With r2SCAN, we obtain for MgSc₄Zr [P4/mmm, tetragonal] a lattice constant a of 3.240 Å, a lattice constant c of 13.77 Å, a density of 3.395 g/cm³, a mean distance to the nearest neighbour of 3.208 Å and a shortest distance between two atoms of 3.206 Å.
Calculations on a freestanding sheet of BaPb₂C₂O₆F₂ [R-3m, rhombohedral] (1-layer-thick film) with BEEF-vdW (remark: doubtful: it includes the strain energy of another functional's geometry) yield a formation energy of -2.02 eV/atom.